DFT results

[DFT-r2SCAN] TiTl on amorphous ZrO2 (remark: a learned potential made the glass; this method failed a lab check: effective work function on HfO₂): effective work function of the metal on the dielectric = 3.81 eV
[r²SCAN+rVV10] Mo (110) in contact with MgTiO3 (0001): metal–substrate distance = 1.90 angstrom
[r²SCAN+rVV10 with HSE06 band edges] P-4m2 InGaP2 (001) [zincblende (100)]/F-43m GaAs (100) interface, fit 2: valence-band offset (InGaP2 minus GaAs) = -0.419 eV, conduction-band offset (InGaP2 minus GaAs) = 0.0556 eV; vs experiment: the interface of Ga0.5In0.5P with GaAs: conduction band offset = 221 meV (Ga0.5In0.5P's edge is the higher, film, lattice-matched, from well depth fitted to low-temperature absorption spectrum, infrared intersubband absorption); the interface of GaAs with In0.5Ga0.5P: valence band offset = 0.29 eV (GaAs's edge is the higher)
[r²SCAN+rVV10] Ta(110) on LaScO3(001) (orthorhombic perovskite structure): metal–substrate distance = 1.85 angstrom